{"formula": "YScGaN3", "sg": "P3m1", "xc": "DFT (PBEsol)", "lowest optical phonon frequency at Γ (imaginary shown as negative) [cm⁻¹]": 92.41, "average ε∞": 9.800, "zero-frequency electronic refractive index (directional average)": 3.130}
{"formula": "Ag2YGaSe4", "sg": "I-4", "xc": "PBE0", "lowest optical phonon frequency at Γ (imaginary shown as negative) [cm⁻¹]": 27.38}
{"formula": "AgCuAl2O4", "sg": "P-6m2", "xc": "DFT (r2SCAN)", "lowest optical phonon frequency at Γ (imaginary shown as negative) [cm⁻¹]": 62.09, "orientation-averaged phonon thermal conductivity at 300 K [W/(m·K)]": 40.59, "phonon thermal conductivity perpendicular to the c-axis at 300 K [W/(m·K)]": 45.34, "lattice thermal conductivity in the c direction at 300 K [W/(m·K)]": 31.08, "average lattice thermal conductivity of the isotopically pure crystal at 300 K [W/(m·K)]": 41.05}
{"formula": "CdBiP", "sg": "C2", "xc": "PET-MAD-S 1.6 (machine-learned potential)", "lowest optical phonon frequency at Γ (imaginary shown as negative) [cm⁻¹]": 40.76}